gas-phase reaction GaF2 → GaF + F
functional: r2SCAN-D4//PBE0-D3(BJ)
remark: not checked against measurements
BDE at 298 K: 302.6 kJ/mol

gas-phase reaction MnCp(CO)2(SMe2) → MnCp(CO)2 + Me2S
functional: ωB97M-V//PBE0-D3(BJ)
remark: this method missed its lab check; unsure, as CCSD(T) disagrees; a ground state's spin is unsure
BDE at 298 K: 122.7 kJ/mol
Gibbs free energy change of the reaction at 298 K and 1 bar: 63 kJ/mol
Gibbs free energy change of the reaction at 500 K and 1 bar: 22 kJ/mol
Gibbs free energy change of the reaction at 700 K and 1 bar: -19 kJ/mol

gas-phase reaction BMe3(CO) → BMe3 + CO
functional: ωB97M-V//PBE0-D3(BJ)
remark: this method missed its lab check
BDE at 298 K: 3.1 kJ/mol
Gibbs free energy change of the reaction at 298 K and 1 bar: -46 kJ/mol
Gibbs free energy change of the reaction at 500 K and 1 bar: -78 kJ/mol
Gibbs free energy change of the reaction at 700 K and 1 bar: -110 kJ/mol

gas-phase reaction W(NtBu)2(NEtMe)2 → W(NtBu)2(NEtMe) + NEtMe
functional: r2SCAN-D4//PBE0-D3(BJ)
remark: not checked against measurements
BDE at 298 K: 333.7 kJ/mol